## FeIr2Rh (space group I-4m2)
PBEsol+SOC results
density of states N(E) averaged over approximately E_F ± 0.2 eV: 1.056 states/eV per atom
max. atomic spin moment m_s: 2.646 μ_B
maximum absolute site-resolved orbital moment m_orb: 0.099 μ_B

## Mg3Pt3Ge (space group R-3m)
optB86b-vdW results
density of states N(E) averaged over approximately E_F ± 0.2 eV: 0.415 states/eV per atom

## Ti6AlSb2 (space group P-62m), at the lattice parameters of Ti6SnSb2
WC results
density of states N(E) averaged over approximately E_F ± 0.2 eV: 0.525 states/eV per atom

## TiTaW2 (space group F-43m)
DFT-PBEsol results
density of states N(E) averaged over approximately E_F ± 0.2 eV: 1.086 states/eV per atom
average Fermi velocity: 5.447 10⁵ m/s
G_Hill: 80.89 GPa
isotropic Young's modulus in the Voigt–Reuss–Hill (VRH) scheme: 217.7 GPa
elastic modulus C11: 346.5 GPa
elastic modulus C12: 179.1 GPa

## Ti7InN2 (space group Fm-3m)
WC results
density of states N(E) averaged over approximately E_F ± 0.2 eV: 1.071 states/eV per atom

## Hf3NbCN3 (space group Pmm2)
DFT-PBEsol results
remark: doubtful: the k-mesh, or the interpolation on it, may be too coarse
density of states N(E) averaged over approximately E_F ± 0.2 eV: 0.299 states/eV per atom

## Ga4N3As (space group P3m1), under biaxial strain of +3% in the (10-10) plane, other dimensions fixed
DFT-r2SCAN results
density of states N(E) averaged over approximately E_F ± 0.2 eV: 0.094 states/eV per atom
half-trace of the in-plane stress tensor (compression negative): 8.448 GPa

## CaZnGeH (space group P4/nmm)
DFT-HSE06 results
density of states N(E) averaged over approximately E_F ± 0.2 eV: 0.253 states/eV per atom